compound & symmetry & functional & atomic volume [Å3/atom] \\
\hline
Co2Ir2NbTi & Amm2 & SevenNet-0 (machine-learned potential) & 14 \\